* FrCsPtH2 [Cmcm]: PBEsol+SOC (remark: doubtful: it includes the strain energy of another functional's geometry) Fr2PtH2–Cs2PtH2 mixing energy (I4/mmm endmembers as reference) 0.112 meV/atom